Q: What does r²SCAN, by a search for non-collinear orders give for FeGaIrO6Sc (No. 157)?
A: The net magnetisation with non-collinear spins allowed is 0.00 μB per formula unit.

Task: estimate the r²SCAN+U, by a search for non-collinear orders result for Na3SrCrW2ReO12 (P1).
Answer: net magnetisation with non-collinear spins allowed 0.00 μB per formula unit

Q: What does r²SCAN+rVV10, by a search for non-collinear orders give for H2O14PdS4 (No. 14)?
A: The net magnetisation with non-collinear spins allowed is 2.00 μB per formula unit.

Task: estimate the r²SCAN, by a search for non-collinear orders result for CaFe2O4 (No. 166).
Answer: net magnetisation with non-collinear spins allowed 0.00 μB per formula unit

Q: What does r²SCAN+U, by a search for non-collinear orders give for Fe6In4MnO18Ti (No. 18)?
A: The net magnetisation with non-collinear spins allowed is 2.71 μB per formula unit.

Q: What does r²SCAN+U, by a search for non-collinear orders give for Fe12O20Th (No. 196)?
A: The net magnetisation with non-collinear spins allowed is 0.00 μB per formula unit.

Q: What does r²SCAN+U, by a search for non-collinear orders give for MnO6Os2 (No. 162)?
A: The net magnetisation with non-collinear spins allowed is 1.14 μB per formula unit.

Task: estimate the r²SCAN+U, by a search for non-collinear orders result for Mn3CrO6 (Ia-3).
Answer: net magnetisation with non-collinear spins allowed 0.00 μB per formula unit